tetragonal Hf$_{4}$NbN$_{4}$ (I4/m) / PBEsol+DMFT / largest persistent d-electron local moment in the paramagnet: 0.104 μB / maximum instantaneous local moment of a d shell: 1.665 μB / mass enhancement m*/m: 1.052
orthorhombic NiPt (Pmma), at 3 gigapascals / PBEsol+DMFT / largest persistent d-electron local moment in the paramagnet: 0.360 μB / maximum instantaneous local moment of a d shell: 1.068 μB / mass enhancement m*/m: 1.671
Ba2 S4 Tc1 (I4/mmm, No. 139) / PBEsol+DMFT / largest persistent d-electron local moment in the paramagnet: 0.873 μB / maximum instantaneous local moment of a d shell: 1.960 μB / mass enhancement m*/m: 1.680
tetragonal MnCo$_{2}$Ni$_{9}$ (I4/mmm), I4/mmm-type order, 56% pairs of dissimilar atoms / PBEsol+DMFT / largest persistent d-electron local moment in the paramagnet: 3.520 μB / maximum instantaneous local moment of a d shell: 3.681 μB
tetragonal Fe$_{2}$Co$_{5}$Ni (I4/mmm), uniaxially strained by -2% along [001] / PBEsol+DMFT / largest persistent d-electron local moment in the paramagnet: 1.893 μB / maximum instantaneous local moment of a d shell: 2.407 μB
cubic CrAu$_{3}$ (Pm$\bar{3}$m), +2% biaxial strain parallel to (001), zero out-of-plane strain / PBEsol+DMFT / largest persistent d-electron local moment in the paramagnet: 4.536 μB / maximum instantaneous local moment of a d shell: 4.591 μB
MnS2 (P-3m1) / PBEsol+DMFT / largest persistent d-electron local moment in the paramagnet: 2.815 μB / maximum instantaneous local moment of a d shell: 3.109 μB
VSSe (Cm) / PBEsol+DMFT / largest persistent d-electron local moment in the paramagnet: 0.525 μB / maximum instantaneous local moment of a d shell: 1.845 μB / mass enhancement m*/m: 1.521